First-principles data

| Formula | Symmetry | System | Theory | Remark | Result |
|---|---|---|---|---|---|
| amorphous In2O3 | - | O atom (bonded to 4 In at 2.07 to 2.17 Å), defect-free, quenched sample 5 | DFT (r2SCAN) | such values missed their lab check; a learned potential made the glass | quadrupole coupling C_Q of ¹⁷O 2.22 MHz; field-gradient asymmetry η 0.09 |
| the transition state for diffusion of N into the Cu(110) surface | - | 1.8 N atoms/nm², between its most stable site on the surface and that up to 2.15 Å deep | rev-vdW-DF2 | - | vibrational frequency of N in the fixed host (lower of two modes across the path) 282 cm⁻¹; vibrational frequency of N in the fixed host (higher of two modes across the path) 571 cm⁻¹ |
| α-cristobalite SiO2(101) with 4.9 single silanols per nm² | - | reaction O-Ni(acac)* + HCOOH → O-Ni(O2CH)* + Hacac (co-reactant's ligand exchange; following O-H* + Ni(acac)2 → O-Ni(acac)* + Hacac; the grafted Ni is bonded to one O and one OH of the surface), 1.63 nm² cell | r2SCAN+rVV10 | this method missed its lab check on barriers | activation barrier (from the adsorbed state) 1.03 eV; transition-state energy (relative to the separated reactants) -0.28 eV; reverse barrier (from the adsorbed products) 0.15 eV; overall barrier (largest rise from any state to a later one, desorption included) 2.07 eV |
| NTi | Fm-3m | open-type step running in the [11-2] direction on the (111) facet with nitrogen termination, unreconstructed, one layer high, from the vicinal (243) surface with terraces 8.9 Å wide, second lowest-energy edge termination in PBEsol at midway chemical potentials, whose least coordinated atom is N with 2 neighbours, stoichiometric, for the N atom with 2 neighbours within 2.53 Å | DFT (PBEsol) | - | outward displacement from the bulk site (normal to the vicinal surface) -0.20 Å; mean change in its bond lengths from the bulk -14.9 % |
| (0001) face of hexagonal-phase La2O3 after hydroxylation, with OH at an areal density of 10.0 nm⁻² | - | Cl atom (in Cl3Zr; bonded to Zr) of the adsorbed product of the step O-H* + ZrCl4 → O-ZrCl3* + HCl, coverage 0.83 per nm² | PBEsol ΔSCF on r2SCAN+rVV10 geometries | not checked against measurements; one of several forms of this termination; the surface is metastable, as it has a lower form; the product may have lower forms; a little less sure, as it converged slowly | core-level Cl 2p3/2 binding-energy shift (relative to Cl bonded to Zr in gaseous ZrCl4) -4.08 eV |
| amorphous In-Ga-Zn-O (In:Ga:Zn = 2:2:1) | - | O atom (of a hydroxyl; neighbours Zn at 1.99 Å (which has 4 O), In at 2.12 Å (6 O), In at 2.55 Å (6 O); H at 0.985 Å; 0.98 Å from the defect) at interstitial H (charge +1; as a hydroxyl; nearest metals Zn at 2.5 Å, Zn at 2.7 Å, Ga at 2.8 Å, In at 2.8 Å and In at 2.9 Å), 1 eV broadening, energy scale calibrated to ZnO's measured peak | r2SCAN with half a core hole | such values missed their lab check; a learned potential made the glass | onset of the O K-edge absorption (where the cross-section reaches 0.25 Mb) 533.34 eV; centroid of the O K-edge absorption (over 528 to 548 eV) 540.02 eV; peak energy of the O K-edge absorption (1st of 3 peaks) 535.3 eV; peak energy of the O K-edge absorption (2nd of 3 peaks) 538.6 eV; peak energy of the O K-edge absorption (3rd of 3 peaks) 540.6 eV |
| CF3 on amorphous Al2O3 with 7.2 OH/nm² | - | coverage 0.90 per nm², intact | r2SCAN+rVV10 | one small patch, and a learned potential made the glass; the surface is metastable, as it has a lower form | shortest nonbonded distance from adsorbate F to surface Al 3.01 Å; largest change in C-F bond length on adsorption 0.010 Å |
| hexagonal WSe2 (2H, P63/mmc) with 6.25% Sb occupancy of the Se site (2.0×10²¹ Sb atoms/cm³) | - | bulk layered crystal, periodic array of neutral dopants, at the undoped r2SCAN+rVV10 lattice, no spin-orbit coupling | LAK on r2SCAN+rVV10 geometries | not checked against measurements | share of the conduction band edge on Sb 3.0 %; spin splitting of the conduction band edge (minority minus majority) 0.050 eV |